First-principles data

| Compound | Case | Method | Remark | ⁷¹Ga quadrupolar coupling constant C_Q [MHz] |
|---|---|---|---|---|
| amorphous In-Ga-O with In:Ga = 1:5 | Ga atom (bonded to 5 O; 3.00 Å from the defect) at an O vacancy holding two H (charge 0; as two H on metals; the missing O was bonded to 1 In and 2 Ga; nearest metals Ga at 2.0 Å, In at 2.0 Å, Ga at 2.4 Å, Ga at 3.0 Å and Ga at 3.2 Å) | LAK on r2SCAN geometries | such values missed their lab check; a learned potential made the glass | 42.7 |
| Ga2O3 (amorphous) | Ga atom (bonded to 4 O; 3.85 Å from the defect) at an O vacancy holding one H (charge +1; as H on metal; the missing O was bonded to 3 Ga; nearest metals Ga at 1.9 Å, Ga at 1.9 Å, Ga at 2.2 Å, Ga at 3.2 Å and Ga at 3.4 Å) | LAK on r2SCAN geometries | such values missed their lab check; a learned potential made the glass; the sign means little, as η is near 1 | -16.4 |
| amorphous Ga-Zn-O with Ga:Zn = 5:1 | Ga atom (bonded to 5 O; to 4 O without the defect; 2.91 Å from the defect) at interstitial H (charge +1; as a hydroxyl; nearest metals Ga at 2.3 Å, Ga at 2.8 Å, Ga at 2.9 Å, Zn at 2.9 Å and Ga at 3.1 Å) | HSE06 on r2SCAN geometries | such values missed their lab check; a learned potential made the glass | 21.4 |